{"formula": "orthorhombic ScAl16N17", "sg": "Cmc21", "xc": "r2SCAN", "minimum principal piezoelectric strain coefficient for a field along the polar axis [pC/N]": -2.8, "k²_max (thickness-shear mode) [%]": 8.3, "largest transverse piezoelectric stress coefficient e31,f of a film clamped in plane [C/m²]": 1.23, "maximum piezoelectric energy-harvesting FOM (e31,f)²/(ε_0ε_r) [GPa]": 15.6, "clamped piezoelectric film sensing FoM [GV/m]": 12.7}
{"formula": "orthorhombic KNa2PO4", "sg": "Pna21", "xc": "PBEsol", "minimum principal piezoelectric strain coefficient for a field along the polar axis [pC/N]": -6.1, "k²_max (thickness-shear mode) [%]": 14.4, "largest transverse piezoelectric stress coefficient e31,f of a film clamped in plane [C/m²]": 0.52, "maximum piezoelectric energy-harvesting FOM (e31,f)²/(ε_0ε_r) [GPa]": 3.9}
{"formula": "Rb2Ba2FeNb3O12", "sg": "R3m", "xc": "PBEsol+U", "minimum principal piezoelectric strain coefficient for a field along the polar axis [pC/N]": 12.4, "k²_max (thickness-shear mode) [%]": 44.5, "largest transverse piezoelectric stress coefficient e31,f of a film clamped in plane [C/m²]": 10.38, "maximum piezoelectric energy-harvesting FOM (e31,f)²/(ε_0ε_r) [GPa]": 35.2}
{"formula": "tetragonal NaBa4Sc2B8O18Cl3", "sg": "P42nm", "xc": "r2SCAN", "minimum principal piezoelectric strain coefficient for a field along the polar axis [pC/N]": -3.2, "k²_max (thickness-shear mode) [%]": 4.5, "largest transverse piezoelectric stress coefficient e31,f of a film clamped in plane [C/m²]": 0.39, "maximum piezoelectric energy-harvesting FOM (e31,f)²/(ε_0ε_r) [GPa]": 1.8}